First-principles data

When the reaction MoI4(g) + 4 SiH4(g) → MoSi2(s) + 2 SiI2(g) + 8 H2(g) is calculated with RPBE//rev-vdW-DF2 (remark: this method missed its lab check, putting depositions too far uphill), the ZPE-uncorrected reaction energy (electronic energies only) is -0.33 eV, the reaction free energy at 200 °C with each gas at 1 bar is -3.29 eV, the reaction free energy at 300 °C with each gas at 1 bar is -3.84 eV and the reaction free energy at 400 °C with each gas at 1 bar is -4.41 eV.